Simulation summary

compound	system	method	remark	BE(Ir 4f7/2) relative to the Fermi edge with single-line experimental calibration [eV]	Ir 4f7/2 BE shift from the substrate signal [eV]
Ir(111)-(2×2)-O (θ = 1/4, fcc sites)	surface Ir atom (bonded to 2 H and 9 Ir; 1.1 Å below the adsorbate-free surface's top heavy atom) beside reacted H2 (split into 2 × H (on Ir)), coverage 0.98 per nm²	PBEsol ΔSCF on r²SCAN+rVV10 geometries	other products may be lower	60.48	-0.33